First-principles data

At the PBEsol level, orthorhombic Co₄AlIn₂Ge in #47 ((001) biaxial strain, ε = +1.5%) shows a net spin moment of 0.23 μ_B/atom.

According to r²SCAN, Li2ZnCl2Br2 in Cmmm has a calculated minimum direct band gap of 3.803 eV.

At the r²SCAN level, tetragonal SiGe₁₃ in #119 shows a hole effective mass (harmonic mean over directions) of 0.068 m₀.

According to r²SCAN-L, RuIr2 in Cmcm (on the lattice of RuCu2) has a density of states within about 0.4 eV of the Fermi energy of 0.918 states/eV per atom.

At the TM level, Mn2SiSe4 in Cmmm shows a density of states within about 0.2 eV of the Fermi energy of 0.157 states/eV per atom and a largest local magnetic moment (spin contribution) of 4.149 μB.

At the HSE06 level, InMgBi in F-43m (at 3 GPa) shows a calculated bandgap of 0.00 eV.

At the PBEsol level, ScZrTaO6 in P42nm shows a heat of formation of -3.31 eV per atom.

According to PBEsol, GaAl2Sb3 in P3m1 has a unit cell dimension a of 4.350 angstrom, a lattice constant c of 10.66 angstrom, a theoretical density of 4.650 g/cm3 and an average nearest-neighbor distance ⟨dNN⟩ of 2.660 angstrom.

According to PBEsol, TbMn2Si2 in I4/mmm (remark: not the ground state) has a net spin moment of 1.89 μ_B/atom. In the lab, it shows a saturation moment per atom of 1.12 μB (ThCr2Si2 type, powder, 4.2 K, at 20 kOe, Faraday method).

According to PBEsol, EuZn3In in I4mm has a transverse wave speed cT in a polycrystalline solid of 1.595 km/s and an elastic Debye temperature θD of 195.7 K.

According to PBE0+SOC, tetragonal HgPbS₂ in #115 (under 0.5 GPa pressure) has a lowest zone-centre optic mode frequency (negative when imaginary) of 21.74 cm-1.

According to PBEsol, CrGa4 in Im-3m has an atomic volume of 17.4 Å3/atom.

According to r²SCAN, rhombohedral CrNiF₆ in #148 has a heat of formation of -2.58 eV per atom.

According to PBEsol, rhombohedral SrAgIn₂ in #160 (remark: without LO-TO splitting) has a highest phonon wavenumber at q = 0 (without LO–TO splitting) of 159 cm-1.

At the r²SCAN level, triclinic Be₂Ge₂PBi₂As in #1 (remark: doubtful: the gap is so narrow that the bands may be inverted) shows an electron effective mass of 0.28 m₀.

At the PET-OMAD-S (machine-learned potential) level, InBPSb in Pmm2 (remark: without LO-TO splitting) shows a highest phonon wavenumber at q = 0 (without LO–TO splitting) of 762 cm-1.